Calculated properties

TlCuPuSe2S in No. 11 was studied in r2SCAN+rVV10, where its D(EF) equals 0.34 per eV per atom. Within DFT-r2SCAN, HfTiAs in I4/mmm is found to have a D(EF) of 0.44 per eV per atom.